Relaxed structures from a DFT study of these cases:
- cleavage on the (111) plane of TiN (Fm-3m)
- the (111) surface of TiN (Fm-3m)

They can include metastable forms, forms that only their symmetry keeps from distorting, and reference structures, such as a clean host or a free molecule. Many lattices were held, and may come from another functional. Learned potentials proposed many of the starting structures, and made any amorphous part.

A slab (28 N and 28 Ti atoms), relaxed in r2SCAN with the first 16 atoms held:
56
Lattice="5.9841 0 0 2.9921 5.1824 0 0 0 30.8" pbc="T T F"
Ti 1.496 0.863 13.579
Ti 4.488 0.863 13.579
Ti 2.992 3.455 13.579
Ti 5.984 3.455 13.579
N 0 0 14.801
N 2.992 0 14.801
N 1.496 2.591 14.801
N 4.488 2.591 14.801
Ti 2.992 1.727 16.022
Ti 5.984 1.727 16.022
Ti 4.488 4.318 16.022
Ti 7.48 4.318 16.022
N 1.496 0.863 17.244
N 4.488 0.863 17.244
N 2.992 3.455 17.244
N 5.984 3.455 17.244
Ti 1.496 0.863 6.598
N 0.087 0.05 7.499
N 2.905 0.05 7.501
N 1.496 2.49 7.501
Ti 7.479 4.318 8.527
Ti 2.982 1.721 8.762
Ti 5.994 1.722 8.763
Ti 4.489 4.329 8.763
N 4.489 0.845 9.887
N 1.495 0.863 9.932
N 2.976 3.464 9.887
N 6 3.464 9.887
Ti 4.488 2.591 11.118
Ti 7.481 2.614 11.11
Ti 6.005 5.171 11.11
Ti 8.957 5.171 11.112
N 2.991 1.726 12.349
N 7.48 4.318 12.348
N 5.987 1.727 12.352
N 4.489 4.321 12.352
Ti 4.49 2.592 18.487
Ti 7.477 2.592 18.488
Ti 2.991 5.182 18.498
Ti 5.983 5.178 18.488
N 2.991 1.727 19.696
N 5.984 1.71 19.688
N 4.473 4.327 19.688
N 7.494 4.326 19.687
Ti 5.984 3.454 20.824
Ti 1.565 0.903 20.882
Ti 4.419 0.903 20.883
Ti 2.992 3.375 20.883
N 4.511 2.604 22.143
N 7.456 2.603 22.143
N 5.983 5.155 22.143
Ti 5.984 1.826 23.263
Ti 4.574 4.269 23.263
Ti 7.393 4.268 23.263
N 8.975 5.181 23.964
N 5.983 3.454 24.298
